DFT results

[DFT-PBE] trigonal GaIn3N4 (P3m1, #156), neutral missing indium atom (site 1 of 3), 32-atom cell (remark: doubtful: the moment doesn't fit the electron count, so bands are partly filled on this k-mesh): M_tot per cell = 1.977 μ_B, highest spin magnetic moment among all atomic sites = 0.533 μ_B
[DFT-PBE] cubic ZnSn3O4 (Pm-3m, #221): density of states within about 0.4 eV of the Fermi energy = 0.215 states/eV per atom
[DFT-r2SCAN] monoclinic VTaO5(010) surface (P21/m, #11), 5.6 Å film: E_surf = 0.62 J/m^2
[DFT-PBE] zirconium monosulfide, (110)-cut slab, about 8 Å thick, with O for the outermost S: density of states within about 0.2 eV of the Fermi energy = 0.948 states/eV per atom
[DFT-PBEsol] HfZrN2 (P4/nmm), O substituting for N (next to 1 Hf and 5 Zr), 1 in 16: lattice parameter along the a axis = 3.198 Å, c-axis lattice parameter = 9.048 Å, mean dopant-site bond length (CN = 6) = 2.319 Å, ΔV_atom/V_atom = 0.036 %
[HSE06@PBE] GeCSi4 (P-1), (110) surface, 13.8 Å film (remark: doubtful: the step to a band edge, which was taken from another method's bands, may not hold here): calculated bandgap = 0.46 eV
[GFN1-xTB (tight binding)] zinc-blende SnGe: bulk modulus = 65 GPa
[DFT (LDA)] monoclinic niobium(IV) oxide(100) surface (C2/m, #12), 12.4 Å film: density of states within about 0.2 eV of the Fermi energy = 0.395 states/eV per atom
[rev-vdW-DF2] orthorhombic Al4GaSb5 (Imm2, #44) (remark: doubtful: it includes the strain energy of another functional's geometry): formation enthalpy = -0.17 eV atom⁻¹
[DFT-PBE] monoclinic PdPtF8 (C2, #5): minimum distance between any two atoms = 1.873 Å
[vdW-DF-cx] tetragonal germanium oxide(100) surface (P43212, #96), 10.0 Å film: CBM depth below vacuum = 5.52 eV
[DFT-PBE] trigonal Ge3C(11-20) surface (P3m1, #156), 3.6 Å film (remark: doubtful: it includes the strain energy of another functional's geometry): E_surf = 0.34 J/m^2
[PBE+D3(BJ)] trigonal HfSTe (P3m1, #156), neutral missing tellurium atom (site 1 of 4), 36-atom cell: density of states within about 0.4 eV of the Fermi energy = 0.306 states/eV per atom
[DFT-PBE] trigonal LN, substitutional manganese on the lithium site, 25% Mn: lattice parameter along the a axis = 5.235 Å, c-axis lattice parameter = 14.04 Å, mean dopant-site bond length (CN = 6) = 2.211 Å, ΔV_atom/V_atom = 1.991 %
[DFT-PBEsol] monoclinic AlScN2 (Cm, #8): calculated largest energy gap near the Fermi level = 0.733 eV, calculated energy gap between occupied and unoccupied states = 0.733 eV
[DFT-r2SCAN] orthorhombic molybdenum nickel boride(010) surface, 6.7 Å film (remark: doubtful: it includes the strain energy of another functional's geometry): E_surf = 3.17 J/m^2
[HSE06@PBE] orthorhombic Hf3Ge3N8 (Imm2, #44), neutral antisite germanium on the hafnium sublattice (4-fold site), 28-atom cell: calculated largest energy gap near the Fermi level = 1.433 eV, calculated energy gap between occupied and unoccupied states = 1.433 eV
[MACE-MPA-0 (machine-learned potential)] Heusler SnFe2Ti(110) surface (Fm-3m, #225), 6.3 Å film: E_surf = 1.83 J/m^2
[vdW-DF-C09] rhombohedral ScSbSeTe2 (R3m, #160): average volume per atom = 28.6 Å3/atom
[DFT-PBE] monoclinic AlTlPAs(010) surface (Pm, #6), 14.6 Å film: mean nearest-neighbor separation = 2.465 Å, geometric slab thickness excluding atomic radii = 13.04 Å, minimum distance between any two atoms = 2.336 Å
[rigid-ion Morse (force field)] stishovite (SiO2) (P42/mnm), (110) surface, 15.0 Å film: E_surf = 1.89 J/m^2 [lab value: SiO2 (phase not stated): mean surface energy = 0.307 J/m² (silica)]
[DFT-r2SCAN] rhombohedral Zn3Hg2S5(11-20) surface (R3m, #160), 7.8 Å film: IP = 6.11 eV
[DFT-PBE] wurtzite MgTe (P63mc), P substituting for Te, under -0.75% of biaxial strain in the (0001) plane, 12.5% P (remark: doubtful: the moment doesn't fit the electron count, so bands are partly filled on this k-mesh): M_tot per cell = 0.567 μ_B, highest spin magnetic moment among all atomic sites = 0.097 μ_B
[WC] MnP-type nickel monosilicide(100) surface (Pnma, #62), 5.1 Å film (remark: doubtful: it includes the strain energy of another functional's geometry): E_surf = 2.38 J/m^2
[SevenNet-l3i5 (machine-learned potential)] Co2ZrSi2 (I4/mmm): average volume per atom = 13.6 Å3/atom
[r2SCAN+rVV10] tetragonal PtCu (P4/mmm, #123), neutral missing platinum atom (next to 4 Cu and 8 Pt), 24-atom cell: density of states within about 0.4 eV of the Fermi energy = 0.685 states/eV per atom
[DFT-PBEsol] orthorhombic hafnium orthosilicate (Cmmm, #65), neutral hydrogen interstitial, 24-atom cell: largest displacement magnitude among host-lattice atoms = 0.340 Å
[PET-OMat-S (machine-learned potential)] TiPtSi2 (Pmn21): bulk modulus = 161 GPa
[DFT-PBEsol] fluorite-type cobalt disilicide (Fm-3m, #225): density of states within about 0.2 eV of the Fermi energy = 0.355 states/eV per atom, ⟨v_F⟩ = 7.299 10⁵ m/s
[PBE+D3(BJ)] trigonal Cd2BaP2 (P-3m1, #164), substitutional germanium on the phosphorus site, 1 in 12 (remark: doubtful): M_tot per cell = 0.310 μ_B, highest spin magnetic moment among all atomic sites = 0.074 μ_B
[DFT (LDA)] monoclinic Sn2WNbS8 (Cm, #8), freestanding sheet, 1 layer (remark: doubtful: it includes the strain energy of another functional's geometry): formation enthalpy = -0.48 eV atom⁻¹
[DFT (LDA)] 4H-elemental silver, substitutional gold (site 2 of 2), 25% Au (remark: doubtful): density of states within about 0.4 eV of the Fermi energy = 0.273 states/eV per atom